Computed values

| compound | space group | system | functional | remark | result |
|---|---|---|---|---|---|
| monoclinic indium gallium zinc oxide (InGaZnO₄) | P2/m | tin-zinc pair (SnIn–ZnGa), Ga and Zn ordered in rows, charge 0, on the In site with 6 O at 2.17 to 2.23 Å, atom: Sn with 6 O at 2.08 to 2.13 Å, part of the defect | DFT (r2SCAN) | - | Bader charge of Sn (ground state) 2.48 e |
| interstitially incorporated Sn in amorphous Ta₅₀C₂₅N₂₅ | - | relaxed from the largest voids, mean over sites | DFT (r2SCAN) | a learned potential made the glass | Bader charge of Sn (at the easiest hop's saddle) -0.08 e; Bader volume of Sn (at the easiest hop's saddle) 21.6 Å³; magnetic moment of Sn (at the easiest hop's saddle) 0.0 μB; distance from Sn to its nearest atom (at the easiest hop's saddle) 2.38 Å |